* SiGe (I-4), at the lattice parameters of SiSn: GFN1-xTB (tight binding) compression modulus 46 GPa
* Hf2TlC (P63/mmc), +3% uniaxial strain along [0001]: DFT-PBEsol cell volume per atom 17.7 Å³/atom